[DFT-PBE] (2 1 1) B2 IrAl surface [Pm-3m, no. 221]: E_vac − EF = 4.6 eV
[DFT-r2SCAN] (11-20) PrPt2H2 surface [P6/mmm, no. 191]: E_vac − EF = 4.0 eV
[r2SCAN+rVV10] (1 0 2) GaZrSe surface [Pnma, no. 62]: E_vac − EF = 3.9 eV
[r2SCAN+rVV10] (10-12) RaPtCu surface [P6_3/mmc, no. 194]: E_vac − EF = 3.0 eV
[DFT-r2SCAN] Nb5Ga4 [P63/mcm], (10-10) surface: E_vac − EF = 4.7 eV
[DFT-r2SCAN] (0 0 1) BaRh2B2H surface [I4/mmm, no. 139]: E_vac − EF = 1.9 eV
[DFT-r2SCAN] (1 2 0) SrLu11Ir12 surface [Cmmm, no. 65]: E_vac − EF = 3.8 eV
[DFT-r2SCAN] YNi2Ge2 [I4/mmm], (103) surface, no spin: E_vac − EF = 4.2 eV
[r2SCAN+rVV10] (1 0 0) LaRhSb surface [Pnma, no. 62]: E_vac − EF = 2.4 eV
[DFT-r2SCAN] (0 1 1) BaPd2Si surface [Pnma, no. 62]: E_vac − EF = 1.8 eV
[DFT-r2SCAN] (1 1 0) ReP2 surface [Pnnm, no. 58]: E_vac − EF = 4.9 eV
[DFT-PBE] (1 1 1) cubic LaH2 surface: E_vac − EF = 2.6 eV
[DFT-r2SCAN] (1 1 0) tetragonal CaSi2 surface: E_vac − EF = 3.6 eV
[DFT-r2SCAN] (0 0 1) Ba3Cu6Sn2Sb4 surface [I4/mmm, no. 139]: E_vac − EF = 2.3 eV
[DFT-r2SCAN] (1 0 0) full-Heusler Ru2TiSi surface: E_vac − EF = 3.5 eV
[DFT-r2SCAN] La3Tl5 [Cmcm], (111) surface, another cut: E_vac − EF = 3.6 eV
[DFT-PBE] (10-11) YSi2 surface [P6/mmm, no. 191]: E_vac − EF = 4.0 eV [experimental value: YSi2 (phase not stated): work function = 3.2 eV (thermionic emission)]
[r2SCAN+rVV10] (0 0 1) HfVGe surface [I4/mmm, no. 139]: E_vac − EF = 3.2 eV
[r2SCAN+rVV10] (1 1 0) Sr2ThC6 surface [I4/mmm, no. 139]: E_vac − EF = 2.5 eV
[DFT-r2SCAN] (1 1 1) Sr2Pd6Tl surface [C2/m, no. 12]: E_vac − EF = 3.1 eV
[DFT-PBE] (0 0 1) ThGa2 surface [P4/nmm, no. 129]: E_vac − EF = 3.0 eV
[DFT-PBE] (1 1 0) Heusler LaAg2In surface: E_vac − EF = 3.5 eV
[DFT-r2SCAN] (1 0 0) ThP surface [Fm-3m, no. 225]: E_vac − EF = 2.9 eV
[DFT-r2SCAN] (1 0 0) MgNiSi surface [Pnma, no. 62], nonmagnetic calculation: E_vac − EF = 3.2 eV
[r2SCAN+rVV10] CsPt2P2 [I4/mmm], (001) surface: E_vac − EF = 0.7 eV
[r2SCAN+rVV10] CaAl2Si2 [P-3m1], (01-11) surface: E_vac − EF = 3.7 eV
[DFT-PBE] LiAc2Ir3 [R-3m], (0001) surface: E_vac − EF = 2.5 eV
[DFT-r2SCAN] (1 0 1) Th2SbO2 surface [I4/mmm, no. 139]: E_vac − EF = 3.0 eV
[DFT-PBE] (1 0 0) C15 LaPt2 surface [Fd-3m, no. 227]: E_vac − EF = 3.0 eV
[DFT-PBE] LaNi2As2 [P4/nmm], (100) surface, no spin: E_vac − EF = 3.9 eV
[r2SCAN+rVV10] (0 1 0) CrB-type YbSi surface: E_vac − EF = 2.4 eV
[DFT-r2SCAN] MgMo6S8 [R-3], (11-20) surface: E_vac − EF = 5.3 eV